formula & case & functional & remark & a_iso(²⁷Al) [MHz] & ²⁷Al anisotropic hyperfine constant b (A∥ = a + 2b) [MHz] \\
\hline
2H-aluminium nitride & H_i-V_Al complex, charge -1, spin 1/2, about Cs symmetry, nucleus: Al with 4 N at 1.89 to 1.91 Å, 2.8 Å from the atom with the most spin & PBEsol on HSE06 geometries & the isotropic part lacks core polarization & 5.44 & 0.43 \\
α-aluminium oxide & C_O, charge +1, spin 1/2, about C1 symmetry, nucleus: Al with 5 O at 1.81 to 2.06 Å, 2.41 Å from the atom with the most spin & hybrid DFT (HSE06) & this charge is never the stable one; the isotropic part lacks core polarization & 10.1 & 5.17 \\